Computed values

Ca3AuN (Pm-3m); r2SCAN; density ρ: 4.96 g cm⁻³; energy above the convex hull of competing phases: 33 meV/atom; crystal binding energy relative to isolated atoms: 3.74 eV/atom; total DOS at the Fermi energy: 0.52 per eV per atom
Zn2As2O7 (C2/m); TASK; calculated electronic band gap: 3.75 eV